Within DFT-PBEsol, orthorhombic La2Ni3 in #64 (-1% uniaxial strain along [001]) is found to have a calculated band gap of 0.00 eV. Within rMS-RPBEl, cubic AgNi4Sn in #216 is found to have a volume of 13.1 Å3/atom. trigonal Na2BePbP2 in #156 (-3% biaxial strain in the (0001) plane) was studied in DFT-HSE06, where its calculated band gap equals 0.49 eV. Within PBEsol+DMFT, hexagonal Co4InNi in #187 is found to have a calculated band gap of 0.00 eV.